amorphous SiO2 surface with OH at an areal density of 4.1 nm⁻², C atom (in C8H25MoN4; bonded to 3 H and N; one of 8 alike) of reacted Mo(NMe2)4 (turned into C8H25MoN4 (with H from the slab, on O)), θ = 0.69 nm⁻² | r2SCAN+rVV10 (remark: one small patch, and a learned potential made the glass; the surface is metastable, as it has a lower form; other products may be lower) | shortest bond length C-H 1.09 Å | longest bond length C-H 1.10 Å | bond length C-N 1.45 Å | height above the adsorbate-free surface's top heavy atom 2.2 Å